- InGaZnO4 (amorphous), O atom (bonded to 2 In and 1 Ga; 2.76 Å from the defect) at interstitial H (charge -1; as H on metal; nearest metals Zn at 1.7 Å, Ga at 1.9 Å, In at 3.0 Å, In at 3.3 Å and Zn at 3.4 Å): HSE06 on r²SCAN geometries (remark: such values missed their lab check; a learned potential made the glass; usually not the lowest form at this charge) oxygen-17 quadrupolar coupling C_Q 5.40 MHz
- otherwise clean Si(001)-2×1 with its in-plane lattice constant strained by +3.0%, reaction Cl* + H* → HCl(g) (recombinative desorption) at the two atoms of one dimer (Si-Cl and Si-H), 2.51 nm² surface cell: HSE06-D3(BJ)//r²SCAN+rVV10 (remark: r2SCAN+rVV10 missed its lab check on barriers; a bare dimer is flat rather than buckled in some state; no saddle was found; on this stretched face a flat dimer may be lower) barrier height 2.92 eV
- gas-phase reaction Ru(chd)(CO)2 + Si(OH)2(OSiH3)2 → RuH(OSi(OH)(OSiH3)2)(chd)(CO)2, second reactant: a molecular model of a geminal silanol; surface modeled: silica; chd: 1,3-cyclohexadiene: ωB97X-D3(BJ) ΔS‡(298 K, 1 bar) relative to separated reactants on the singlet surface -214.7 J/(mol K), ZPVE term in the enthalpy barrier for the singlet channel with respect to infinitely separated reactants -6.1 kJ/mol
- ordered Hf0.5Zr0.5O2 (Pc), Al substitutional on Hf, polar orthorhombic phase, Hf and Zr in alternate (001) planes, charge +1, spin 1, about C1 symmetry, nucleus: Zr with 7 O at 2.04 to 2.29 Å, 3.8 Å from the atom with the most spin: r²SCAN on HSE06 geometries (remark: a lower, rearranged state exists; the isotropic part is numerically unsure by about 3 MHz; the isotropic part lacks core polarization; in a test radical the isotropic part was over 25% off the all-electron value) a_iso(⁹¹Zr) 3.55 MHz
- low-k organosilicate glass (SiCOH) with a 1:3 CH3:Si ratio (Si30C10O55H30 supercell), one NH3 molecule, energetically preferred site in one glass model, centered 2.68 Å from the nearest atom of the unperturbed network, closest approach H–H at 2.51 Å, guest at rest: r²SCAN+rVV10 (remark: the glass is a bond-switching model) ω_harm of the guest (7th highest mode, fixed host) 290 cm⁻¹, ω_harm of the guest (8th highest mode, fixed host) 230 cm⁻¹, ω_harm of the guest (9th highest mode, fixed host) 170 cm⁻¹, ω_harm of the guest (10th highest mode, fixed host) 130 cm⁻¹, ω_harm of the guest (11th highest mode, fixed host) 100 cm⁻¹, ω_harm of the guest (12th highest mode, fixed host) 70 cm⁻¹
- bond scission of adsorbed CHCHCHC that gives CCHCHC* and H* on nickel (111): harmonic transition-state theory on rev-vdW-DF2 (remark: this method missed its lab check on barriers) log₁₀ of the forward rate constant k_f (s⁻¹) at 200 °C 8.8, log₁₀ of the forward rate constant k_f (s⁻¹) at 300 °C 9.6, log₁₀ of the forward rate constant k_f (s⁻¹) at 400 °C 10.2, log10 of the reverse rate constant in s⁻¹ at 300 °C, per site at unit coverages 8.3
- elementary step cyclo[C(CH2CH3)(O)CHCHCHCH]* → cyclo[C(CH2CH3)(O)CHCCHCH]* + H* on the Ir(211) surface: r²SCAN+rVV10//rev-vdW-DF2 (remark: the same calculation in rev-vdW-DF2 missed its lab check) activation barrier relative to the adsorbed reactant 1.03 eV
- a free-standing (10-10) film of 6 cation layers cut from wurtzite (P63mc) ZnO, in-plane lattice relaxed, with areas as cut, bare: r²SCAN on r²SCAN+rVV10 geometries (remark: not checked against measurements) surface energy per unit area (mean of both faces) 1.10 J/m², energy relative to bulk wurtzite (P63mc) 191.8 meV per cation, abs(E_vac(top face) − E_vac(bottom face)) 0.00 eV
- Si-Ge bond breaking by HF2⁻(aq) in SiGe modeled as a SiH(SiH3)2-GeH3 cluster, associative pathway, 3 additional explicit waters, etchant concentration 1 mol/L: r²SCAN-D4/SMD//B3LYP-D4 (remark: this method missed its lab check; a lower path may exist; ωB97M-V's barriers for Ge and SiGe are far above those from measured etch rates) Gibbs energy of activation at 25 °C taken as the largest increase from the reactants or any preceding minimum 104.4 kJ/mol, log10 k (Eyring, per bond, k in s⁻¹, 25 °C, 1 M etchant) -5.5
- RhI3(ads) → RhI2(ads) + I(ads) on RhAl(110) with mixed Al/Rh termination: rev-vdW-DF2 (remark: this method missed its lab check) activation barrier relative to the adsorbed reactant 0.09 eV, transition-state energy referenced to the vapour-phase reactant -6.14 eV
- gas-phase dissociative electron attachment e⁻ + IrH(chd) → Ir(chd) + H⁻, chd: 1,3-cyclohexadiene: B2GP-PLYP-D3(BJ)//ωB97X-D3(BJ) (remark: not checked against measurements) thermochemical onset at 0 K 3.22 eV
- an extra Cu atom in amorphous Ta2O5, charge +2, mean over cells: r2SCAN meta-GGA (remark: a learned potential made the glass) Bader charge on the copper (Cu) atom at the migration transition state 1.21 e, net spin moment at the migration saddle point 1 μB, first-neighbor distance of Cu at the saddle point for migration 1.89 Å, elastic strain energy of the glass network at the migration transition state 2.41 eV